DFT results

Calculations on the second transition state in the aqueous oxidation of the Si-H bond of Si(OSiH3)2(SiH3)-H (a cluster model of silicon's native oxide) by H2O2 with HF (3 further explicit waters, etchant at 1 mol/L, its parts already together, multistep oxidation; at this point: H-O forms, Si-H breaks, O-O breaks and H transfer) with B3LYP-D4/C-PCM yield a Si-H bond distance (bond to the leaving group) of 1.592 Å and an unsigned wavenumber of the imaginary mode of 612 cm^-1.
With B3LYP-D4/C-PCM, we obtain for the first transition state in the aqueous cleavage of the Si-H bond of Si(SiH3)3-H (a cluster model of silicon) by HF (2 further explicit waters, etchant at 1 mol/L, associative path; at this point: Si-F forms and 2 H transfers) a Si-H bond distance (bond to the leaving group) of 1.501 Å, an unsigned wavenumber of the imaginary mode of 82 cm^-1, an internuclear distance of the nascent Si–F bond of 1.797 Å and a ∠(forming bond, bond to LG) of 88 deg.
Calculations on the transition state of the gas-phase ligand exchange NbH3Cp2 + SiH2Cl2 → NbH2Cp2Cl + SiH3Cl (singlet PES) with ωB97X-D3(BJ) yield a distance between the Si and H atoms of the bond being made of 1.48 Å and a Mayer bond order of the forming Si-H bond of 0.76.
With ωB97X-D3(BJ), we obtain for the saddle point for gas-phase formation of GeH3SiHI2 from SiH2I2 and GeH2 by insertion (singlet PES) a r_Si–H (breaking bond) of 3.62 Å, a Mayer bond index of the breaking Si···H bond of 0.00, a distance between the Si and Ge atoms of the bond being made of 2.93 Å, a Mayer bond order of the forming Si-Ge bond of 0.28, a distance between the Ge and H atoms of the bond being made of 1.59 Å and a Mayer bond order of the forming Ge-H bond of 0.94.
With ωB97X-D3(BJ), we obtain for the transition state of the gas-phase ligand exchange SiH(CH3)2(N(CH3)2) + Al(CH3)3 → Si(CH3)3(N(CH3)2) + AlH(CH3)2 (singlet PES) a r_Si–H (breaking bond) of 1.59 Å, a Mayer bond index of the breaking Si···H bond of 0.71, a r_Al–C (breaking bond) of 2.23 Å, a Mayer bond index of the breaking Al···C bond of 0.41, a distance between the Si and C atoms of the bond being made of 2.04 Å and a Mayer bond order of the forming Si-C bond of 0.84.
With B3LYP-D4/C-PCM, we obtain for the second intermediate in the aqueous cleavage of the Si-H bond of SiH(GeH3)2-H (a cluster model of SiGe) by OH⁻ with N(CH3)4⁺ (3 further explicit waters, etchant at 1 mol/L, its parts already together, associative path; at this point: with the bond broken and a new group on the center) a Si-H bond distance (bond to the leaving group) of 3.504 Å, a Si–O distance to the incoming group of 1.649 Å and an angle between the newly bound group and the leaving group at the reaction center of 34 deg.
With ωB97X-D3(BJ), we obtain for the ligand-exchange pathway from SiH(CH3)3 + SiH4 to SiH2(CH3)2 + SiH3CH3 in the gas phase a d(Si–H) of the new bond in the first product of 1.49 Å, a Mayer bond order of the first product's new silicon–hydrogen bond of 0.95, a Hirshfeld partial charge on the Si atom of the first product of 0.34 e, a r(Si–C) for the bond formed in the second product of 1.87 Å, a Mayer bond order of the new Si-C bond in the second product of 1.10 and a partial atomic charge of silicon in the second product (Hirshfeld method) of 0.31 e.
Calculations on the third transition state in the aqueous cleavage of the Si-H bond of Si-H at a corner of a ten-atom cage cut from silicon and capped with H, as on a (111) face (a cluster model of silicon) by water (helped by NH3) (3 further explicit waters, etchant at 1 mol/L, associative path; at this point: H transfer) with B3LYP-D4/C-PCM yield a Si-H bond distance (bond to the leaving group) of 3.357 Å and an unsigned wavenumber of the imaginary mode of 1187 cm^-1.
With ωB97X-D3(BJ), we obtain for the transition state for gas-phase ligand exchange between SiH2I2 and SiCl4 to give SiHClI2 and SiHCl3 (singlet PES) a distance between the Si and H atoms of the bond being made of 1.61 Å and a Mayer bond order of the forming Si-H bond of 0.53.
Calculations on the transition state for the gas-phase abstraction reaction SiH2I2 + Br → SiHI2 + HBr (S = 1/2 pathway) with ωB97X-D3(BJ) yield a r_Si–H (breaking bond) of 1.76 Å, a Mayer bond index of the breaking Si···H bond of 0.44, a distance between the Br and H atoms of the bond being made of 1.63 Å and a Mayer bond order of the forming Br-H bond of 0.55.
Calculations on the gas-phase protolysis SiH3N(CH3)2 + CH3CH(CH3)OH → SiH2(N(CH3)2)(OCH(CH3)2) + H2 with ωB97X-D3(BJ) yield a d(Si-H) for the reacting bond of reactant 1 of 1.49 Å, a Si-H Mayer BO (reacting bond, reactant 1) of 0.95, a Si Hirshfeld charge (first reactant) of 0.34 e, a H–O bond length (reacting bond, second reactant) of 0.96 Å and a Mayer bond order in reactant 2 of the H–O bond involved in the reaction of 0.98.
With B3LYP-D4/C-PCM, we obtain for the second transition state in the aqueous oxidation of the Si-H bond of SiH3-H by H2O2 with NH3 (3 further explicit waters, etchant at 1 mol/L, its parts already together, multistep oxidation; at this point: H-O forms, Si-H breaks, O-O breaks and H transfer) a Si-H bond distance (bond to the leaving group) of 1.616 Å and an unsigned wavenumber of the imaginary mode of 651 cm^-1.
Calculations on the first transition state in the aqueous cleavage of the Si-H bond of SiH(SiH3)2-H (a cluster model of silicon) by HF (2 further explicit waters, etchant at 1 mol/L, associative path; at this point: Si-F forms and 2 H transfers) with B3LYP-D4/C-PCM yield a Si-H bond distance (bond to the leaving group) of 1.491 Å, an unsigned wavenumber of the imaginary mode of 82 cm^-1, an internuclear distance of the nascent Si–F bond of 1.795 Å and a ∠(forming bond, bond to LG) of 92 deg.
With B3LYP-D4/C-PCM, we obtain for the first transition state in the aqueous cleavage of the Si-H bond of SiH3-H by NH2O⁻ (3 further explicit waters, etchant at 1 mol/L, associative path; at this point: Si-O forms and H transfer) a Si-H bond distance (bond to the leaving group) of 1.487 Å, an unsigned wavenumber of the imaginary mode of 431 cm^-1, an internuclear distance of the nascent Si–O bond of 2.294 Å and a ∠(forming bond, bond to LG) of 80 deg.